- Bi<sub>2</sub>TeSeBr<sub>2</sub> in P3m1, No. 156: r2SCAN+rVV10 shifted to the HSE06 gap refractive index perpendicular to the c axis at 589 nm 3.66, index of refraction along c at a wavelength of 589 nm 3.23
- sodium palladium plutonium sulfide (NaPdPu<sub>2</sub>S<sub>4</sub>) in Cmcm, No. 63: HSE06 theoretical energy band gap 0.00 eV
- indium gallium selenide (InGa<sub>3</sub>Se<sub>4</sub>) in P6<sub>3</sub>mc, No. 186: HSE06 theoretical smallest direct band-gap energy E<sub>g</sub>,dir 1.55 eV, theoretical SOC-corrected band gap 1.52 eV
- LaIr2Si2 in P4/nmm: r²SCAN interband part of Im ε(ω) at a photon energy of 0.5 eV 36, interband part of Im ε(ω) at a photon energy of 0.75 eV 27, interband part of Im ε(ω) at a photon energy of 1 eV 36, interband part of Im ε(ω) at a photon energy of 1.25 eV 26, interband part of Im ε(ω) at a photon energy of 1.5 eV 26, interband part of Im ε(ω) at a photon energy of 2 eV 14
- Cr(C<sub>3</sub>H<sub>6</sub>O)<sub>2</sub>(SCN)<sub>2</sub> in P-1, No. 2: r2SCAN+rVV10 C45 -0.9 GPa, C46 -1.1 GPa, C56 0.1 GPa
- La3Fe2Cr2CmO12 in Pmm2: HSE06 theoretical energy band gap 3.54 eV
- Co3Ga4 in C2/m: r²SCAN average net Bader charge per Co atom -0.27 e, average net Bader charge per Ga atom 0.20 e
- La2AgAu2 in P4/mbm: r²SCAN bulk modulus K 71 GPa
- C<sub>10</sub>H<sub>10</sub>Cl<sub>4</sub>MnN<sub>2</sub> in C2/c, No. 15: r2SCAN+rVV10 bulk modulus K 28 GPa
- MgLa<sub>2</sub>CSb in P4/mmm, No. 123: r²SCAN CIELAB lightness L* 66, color coordinate a* -3, b* coordinate in CIELAB colour space -3, CIE 1976 a,b chroma 4
- YRh<sub>4</sub>Ga<sub>3</sub> intermetallic in R-3m, No. 166: r²SCAN unscreened Drude ħω_p 4.05 eV, minimum unscreened plasma energy over polarizations 2.75 eV, lowest plasmon energy ħω_pl 15.16 eV, solar-weighted absorptance of an optically thick sample 47 %, VLT (10 nm film) 24 %, bandwidth of hyperbolic dispersion 0.00 eV
- CdAg<sub>2</sub>SiSe<sub>2</sub>S<sub>2</sub> in C2, No. 5: r²SCAN C44 21.8 GPa, C55 14.8 GPa, C66 20.5 GPa, C15 -3.2 GPa, C25 -0.3 GPa, C35 4.3 GPa